SnHg3Se2F6 (#12) | r2SCAN meta-GGA | average volume per atom: 19 Å^3/atom